DFT results

The reaction O-Hf(OEt)3* → O-Hf(OH)(OEt)2* + CH2=CH2 (alkene elimination; following O-H* + Hf(OEt)4 → O-Hf(OEt)3* + EtOH; the grafted Hf is bonded to one O and one OH of the surface) on α-cristobalite SiO2(101) with 4.9 Q3 silanols (single Si-OH) per nm² (slab model with a 1.63 nm² lateral cell) was studied in r2SCAN+rVV10, where its interatomic distance of the shorter of the two new O-H bonds after the reaction equals 0.96 Å and its O–H bond distance in the final state (FS) for the longer of the two new bonds equals 0.97 Å.